Simulation summary

With HSE06, we obtain for a vacancy of O in InGaZnO4 (space group P2/m) (with its cations ordered, on the O site with 3 In + 1 Zn neighbours at a mean 2.12 Å, net spin 0 μB at charge +2 and 1 μB at charge +1, in a metastable form at charge +2) (remark: one charge is never the lowest (negative U); such barriers missed their lab check, and real ones can be far lower) a classical capture barrier from the configuration-coordinate curves (hole capture at charge +1) of 1.08 eV.

Calculations on (1,3-cyclohexadiene)(p-cymene)ruthenium adsorbed on a full inhibitor layer of acetic acid (bound by AcOH + OH* → C2H3O2* + H2O; 3.4 per nm²), less one molecule per cell, on a-SiO2 (4.1 OH/nm²) (1.45 nm² cell, gas at 10 Pa) with transition-state theory on ωB97M-V//r²SCAN+rVV10 (remark: not checked against measurements; one patch of a glass that a learned potential made; the slab has a lower form; with estimated vibrations) yield a log10 of the equilibrium fractional coverage by the intact molecule, ignoring reactions (250 °C) of -6.0.